DFT results

PBE+D3(BJ) gives In2Ga2P2SbAs [Cm] (remark: doubtful: it includes the strain energy of another functional's geometry) an energy of mixing ΔE$_{mix}$ (reference states: InGaPSb and InGaPAs, both in space group Cm) of 31.38 meV atom⁻¹.
PBEsol gives $\mathrm{Y_{Sr}}$ in orthorhombic Sr$_2$CuO$_3$ [#71] (25% Y) (remark: doubtful) a DOS within ~0.4 eV of E$_F$ of 0.241 states/eV per atom.
SevenNet-l3i5 (machine-learned potential) predicts that neutral $\mathrm{As_{i}}$ in tetragonal TaSiAs [#129] (24-atom cell, from the pure elements) has an E$_f$ of 3.98 eV.
PBE predicts that neutral $\mathrm{Zn_{Al}}$ in rhombohedral Zn$_2$GaAl$_3$O$_8$ [#166] (28-atom cell) has a M$_{tot}$ per cell of 1 μ_B and a largest local magnetic moment (spin contribution) of 0.144 μ_B.